Simulation summary

Task: estimate the LDA result for YScGa2O6 in R3.
Answer: me* 0.39 m_0

Q: What does PBE give for Ba2HfZrO6 in P4/mmm (P = 6 GPa)?
A: The me* is 0.49 m_0.

Q: What does LDA give for Sc3GaO6 in R3 (on the lattice of In3GaO6)?
A: The me* is 1.67 m_0.

Q: What does PBE+D3(BJ) give for In4TeSe2S in P3m1?
A: The me* is 0.07 m_0.

Task: estimate the PBE result for YSc2In3N6 in Cm.
Answer: me* 0.20 m_0

Q: What does PBE+D3 give for cadmium chloride (CdCl2) in R-3m ((0001) in-plane biaxial strain of +1%)?
A: The me* is 0.38 m_0.

Task: estimate the PBEsol result for ScGaAlN3 in I4mm ((001) in-plane biaxial strain of -3%) (remark: doubtful).
Answer: me* 0.18 m_0

Task: estimate the PBE result for Ba2SrZr3O9 in Cmmm.
Answer: me* 0.49 m_0

Task: estimate the PBEsol result for ordered ZnS0.5Se0.5 in P3m1.
Answer: me* 0.13 m_0

Task: estimate the LAK result for Sc2InY2N5 in R-3m.
Answer: me* 0.40 m_0

Q: What does revPBE give for CaCdF4 in P4/mmm (+1.6% biaxial strain in the (100) plane)?
A: The me* is 0.54 m_0.

Q: What does WC give for PbCaSn2O6 in I-42m?
A: The me* is 0.39 m_0.

Task: estimate the PBE+D3(BJ) result for MoSeTe in P-6m2 ((0001) in-plane biaxial strain of +1%).
Answer: me* 0.69 m_0

Q: What does r²SCAN give for α-sodium hydroxide in Cmcm?
A: The me* is 0.50 m_0.

Q: What does PBE+D3 give for silver selenide (Ag2Se) in Pn-3m (remark: doubtful)?
A: The me* is 0.27 m_0.
As measured, Ag2Se (P212121) has an electron mass of 0.19 m_e (in equilibrium with silver).

Task: estimate the r²SCAN result for an ultrathin sheet of W3S4Se2 (biaxial in-plane strain ε = +1.2%).
Answer: me* 0.29 m_0

Q: What does LDA give for SiO2 in P6222?
A: The me* is 0.53 m_0.
Measurements on SiO2 (amorphous) find an electron mass of 0.5 m_e (film, tunnelling effective mass, thermally grown thin oxide, Fowler-Nordheim tunnelling).

Task: estimate the r²SCAN result for MgGa2PbO6 in R-3 (P = 3 GPa).
Answer: me* 0.32 m_0

Q: What does PBEsol give for MgCdZn2O4 in Pm?
A: The me* is 0.18 m_0.

Task: estimate the r2SCAN+D3(BJ) result for Hf2ZrTiO8 in C222 (under biaxial strain of +3.6% in the (001) plane, other dimensions fixed) (remark: doubtful).
Answer: me* 1.13 m_0

Task: estimate the PBEsol result for Ga2Si2O7 in C2/c.
Answer: me* 0.39 m_0

Q: What does RPBE give for ordered Al0.5Ga0.5As in P3m1 (cell parameters taken from AlGaP2)?
A: The me* is 0.11 m_0.

Task: estimate the PBEsol result for ordered Rb0.4K0.6Cl in C2/m.
Answer: me* 0.38 m_0

Task: estimate the PBEsol result for CsRbAg4I6 in Amm2 (uniaxial [010] strain of +2.4%).
Answer: me* 0.26 m_0

Q: What does revPBE give for CuPt-ordered In0.5Al0.5P in R3m?
A: The me* is 0.33 m_0.

Task: estimate the r²SCAN result for alpha-gallium phosphate.
Answer: me* 0.50 m_0

Task: estimate the r²SCAN result for W2Mo2STe7 in Pm (+2% uniaxial strain along [100], other dimensions held).
Answer: me* 0.65 m_0

Q: What does PBE give for an ultrathin sheet of AlPN2 (biaxial in-plane strain ε = +0.8%)?
A: The me* is 0.29 m_0.

Q: What does PBEsol give for CdZn5SeTe5 in P3m1?
A: The me* is 0.09 m_0.

Q: What does r²SCAN give for SiGeP2O in P21?
A: The me* is 0.43 m_0.

Task: estimate the r²SCAN result for ordered Ga0.5Al0.5N in P3m1 ((0001) in-plane biaxial strain of -3%).
Answer: me* 0.27 m_0

Task: estimate the LDA result for InAlO3 in R3c (+1.5% uniaxial strain along [1-100], other dimensions held).
Answer: me* 0.28 m_0